Simulation summary

## first intermediate in the aqueous oxidation of the In-Sb bond of InCl2(H2O)-SbH2 (a cluster model of InSb) by H2O2, 3 further explicit waters, etchant at 1 mol/L, multistep oxidation; at this point: with the bond whole and no new group other than water on the metal after the oxidant has split
B3LYP-D4/C-PCM results
In-Sb distance (bond to the leaving group): 2.804 Å

## reaction intermediate for In–Sb bond cleavage by OH⁻ in the InSb cluster model InCl<sub>2</sub>(H<sub>2</sub>O)-SbH<sub>2</sub> in aqueous solution, 3 further explicit waters, etchant at 1 mol/L, hydrolysis; at this point: with the bond broken and no new group other than water on the metal
B3LYP-D4/C-PCM results
In-Sb distance (bond to the leaving group): 4.622 Å

## the intermediate in the aqueous oxidation of the In-Sb bond of In(OH)2(H2O)-SbH2 (a cluster model of InSb) by H2O2, 3 further explicit waters, etchant at 1 mol/L, multistep oxidation; at this point: with the bond whole and a new group other than water on the metal
B3LYP-D4/C-PCM results
In-Sb distance (bond to the leaving group): 2.778 Å

## intermediate in the aqueous cleavage of the In-Sb bond of In(OH)2(H2O)-SbH2 (a cluster model of InSb) by water, 3 further explicit waters, in pure water, hydrolysis; at this point: with the bond whole and no new group other than water on the metal
B3LYP-D4/C-PCM results
In-Sb distance (bond to the leaving group): 3.115 Å

## first transition state for In–Sb bond cleavage in In(OH)<sub>2</sub>(H<sub>2</sub>O)-SbH<sub>2</sub> (InSb cluster model) by HCl in water, 3 further explicit waters, etchant at 1 mol/L, its parts already together, a path on which the metal first binds the new group; at this point: In-Cl forms
B3LYP-D4/C-PCM results
In-Sb distance (bond to the leaving group): 2.777 Å
magnitude of the imaginary frequency: 47 cm-1
In-Cl distance (forming bond): 3.020 Å
angle between the forming bond and the bond to the leaving group: 86 degrees